First-principles data

Q: What does HSE06 give for Sr2ZnCoO4 (P3121)?
A: The volume is 15 Å^3/atom.

Q: What does r2SCAN+U give for NiFeHfO5 (Pc)?
A: The ΔH_f is -2.2 eV/atom.

Task: estimate the r2SCAN result for CoRu (P63/mmc).
Answer: max. atomic moment 1.96 Bohr magnetons, magnetisation μ_0M 0.00 T, magnitude of the spin polarisation P at the Fermi energy 0.00 % and energy of the lowest non-ferromagnetic order relative to the ferromagnetic state -12 meV per magnetic atom

Q: What does r2SCAN give for the (10-12) surface plane of NiAs-type VTe?
A: The VBM depth below vacuum is 4.2 eV.